Simulation summary

PBE run on tetragonal Zr3BaO6 (P4/mmm) finished: density of electronic states g(E) within roughly 0.2 eV on either side of the Fermi level = 0.536 states/eV per atom
PBE0 run on tetragonal TiZr2HfO8 (P-4m2) finished: calculated minimum direct energy gap = 4.551 eV
LDA run on trigonal TaZr2HfN4 (P3m1) finished: density of electronic states g(E) within roughly 0.4 eV on either side of the Fermi level = 0.324 states/eV per atom
PET-MAD-S 1.6+D3(BJ) (machine-learned potential) run on monoclinic ordered MoS1.25Se0.75 (Pm), (001) biaxial strain, ε = -1.6% finished: strain energy = 7.794 meV/atom, mean in-plane stress (negative in compression) = -4.208 GPa
r2SCAN run on orthorhombic Cd4Se2STe (Pmm2), -1.5% uniaxial strain parallel to [100] finished: electron effective mass m* = 0.10 m_e
MACE-MPA-0 (machine-learned potential) run on Li6CdCl8 (Fm-3m) finished: volume = 19.1 Å^3/atom
PBEsol run on HgSiO3 (C2/m) finished: mean distance d_avg of the 6 nearest atoms from the Si site = 1.812 angstrom
PBE run on orthorhombic AlRe2Y2Sb (Amm2) finished: density of electronic states g(E) within roughly 0.2 eV on either side of the Fermi level = 0.701 states/eV per atom
PBEsol run on orthorhombic TiSi2C3 (Cmc2_1) finished: ΔHf = -0.15 eV per atom
PET-OMat-S (machine-learned potential) run on trigonal Be2HgCdS4 (P3m1) finished: ΔHf = -0.57 eV per atom
rev-vdW-DF2 run on HfSi4C3Ge2 (R3m) finished: ΔHf = 0.04 eV per atom
SevenNet-0 (machine-learned potential) run on monoclinic Hf5P5O2 (C2/m) (remark: doubtful: it relaxed to a cell whose proportions differ from the given one's by over 8%) finished: lowest zone-centre optic mode frequency (negative when imaginary) = 51.94 1/cm